With r2SCAN meta-GGA, we obtain for NaLiS (space group P4/nmm, #129) (T = 300 K) a median phonon mean free path for heat conduction of 9.1 nm, a median speed of heat-carrying phonons of 3.2 km/s and a thermal-conductivity-weighted median phonon lifetime of 2.9 ps. Calculations on Cs2NaVO4 (space group P21/m, #11) (T = 300 K) with r2SCAN meta-GGA yield a median phonon mean free path for heat conduction of 13 nm, a median speed of heat-carrying phonons of 1.9 km/s and a thermal-conductivity-weighted median phonon lifetime of 6.8 ps. Calculations on AlNbO4 (space group Pbcn) (at 300 K) with r2SCAN meta-GGA yield a median phonon mean free path for heat conduction of 11 nm, a median speed of heat-carrying phonons of 3.8 km/s and a thermal-conductivity-weighted median phonon lifetime of 3.1 ps. With r2SCAN meta-GGA, we obtain for Ce3AgGeS7 (space group P63) (at 600 K) a median phonon mean free path for heat conduction of 11 nm, a median speed of heat-carrying phonons of 2.3 km/s and a thermal-conductivity-weighted median phonon lifetime of 5.9 ps. Calculations on InGa3N4 (space group P-43m) (at 300 K) with r2SCAN meta-GGA yield a median phonon mean free path for heat conduction of 240 nm, a median speed of heat-carrying phonons of 3.5 km/s and a thermal-conductivity-weighted median phonon lifetime of 58 ps. Calculations on CrGeVO6 (space group P42nm) (at 600 K) with r²SCAN+U yield a median phonon mean free path for heat conduction of 7.8 nm, a median speed of heat-carrying phonons of 4.2 km/s and a thermal-conductivity-weighted median phonon lifetime of 1.8 ps. Calculations on ZnNiFe4O8 (space group R3m) (at 600 K) with r²SCAN+U yield a median phonon mean free path for heat conduction of 71 nm, a median speed of heat-carrying phonons of 3.8 km/s and a thermal-conductivity-weighted median phonon lifetime of 17 ps. Calculations on AgAlGeS4 (space group I-4) (at 300 K) with r2SCAN meta-GGA yield a median phonon mean free path for heat conduction of 68 nm, a median speed of heat-carrying phonons of 2.1 km/s and a thermal-conductivity-weighted median phonon lifetime of 32 ps.